First-principles data

With PBE+D3, we obtain for a 2D sheet of Ga2SeS [P63mc] (1 layer) (remark: doubtful) a CBM depth below vacuum of 3.32 eV.
With GGA-PBE, we obtain for a 2D sheet of Mo2SeSTe2 an a-axis lattice constant of 3.400 angstrom, a nearest-neighbor distance averaged over all atoms of 2.548 angstrom, a height difference Δz between the highest and lowest atoms of 3.545 angstrom, a mean bond length at the S site for 3-fold coordination of 2.430 angstrom and a mean bond length at the Se site for 3-fold coordination of 2.566 angstrom.
With GGA-PBEsol, we obtain for the (10-10) face of ZnO (11.4 Å film) a CBM depth below vacuum of 4.89 eV. Experiment gives it an electron affinity of 4.6 eV (single crystal, (10-10) face, sputtered and annealed, extrapolated to time zero after annealing, ARUPS).
With PBE+D3(BJ), we obtain for a neutral Li interstitial in LiH [R-3m] (under -2.4% of biaxial strain in the (111) plane, 54-atom cell, H-rich) (remark: doubtful: it includes the strain energy of another functional's geometry) an E_f of 3.53 eV.
With GGA-PBE, we obtain for Hf4TaNb3Re4 [P2/m] a calculated electronic band gap of 0.00 eV.
With r2SCAN+rVV10, we obtain for the (001) surface of SiGe [C2/c] (7.2 Å film, hydrogen-capped) an ionization potential (IP) of 4.69 eV.
With GGA-PBEsol, we obtain for a neutral vacant silicon site in willemite-II Si3N4 (28-atom cell) a cell spin magnetic moment of 4 μ_B and a largest single-site spin moment (m_max) of 0.435 μ_B.
With PET-OMat-S+D3(BJ) (machine-learned potential), we obtain for Sn2GeSe6 [C2/m] a lowest zone-center optical phonon frequency (negative if imaginary) of 50.68 1/cm.
Calculations on TeS2 [C2] with PBE+D3 (remark: doubtful: it includes the strain energy of another functional's geometry) yield a ΔH_mix from the P3121 end members S and Te of 50.03 meV atom⁻¹.
With PET-MAD-S 1.6+D3(BJ) (machine-learned potential), we obtain for Al2CS [R3m] an atomic volume of 15.1 Å3/atom.
Calculations on a sheet of Si3H (with Cl for the outermost H) with r2SCAN meta-GGA yield an ionization potential (IP) of 5.97 eV.
Calculations on the (100) face of CoCdAs [P4/nmm] (10.0 Å film) with GGA-PBE yield a N(E) within ~0.2 eV of E_F of 0.779 states/eV per atom, a spin polarization around the Fermi energy of 3.16 % and a largest single-site spin moment (m_max) of 0.293 μ_B.
Calculations on a 2D sheet of 3R-NbS2 (1 layer) with r2SCAN+D3(BJ) yield a N(E) within ~0.2 eV of E_F of 0.926 states/eV per atom.
With GGA-PBE, we obtain for CaGe2 [P63mc] a N(E) within ~0.2 eV of E_F of 0.117 states/eV per atom.
With GGA-PBEsol, we obtain for a neutral arsenic-on-indium antisite defect (site 1 of 3) in In3GaAs4 [P1] (32-atom cell, from the pure elements) (remark: doubtful) an E_f of 1.54 eV.
Calculations on In2Al5GaO12 [P1] with GGA-PBE yield an atomic volume of 11.1 Å3/atom.